[GGA-PBEsol] Cd2Hg2SeTe3 (space group P-4m2): bulk modulus = 44 GPa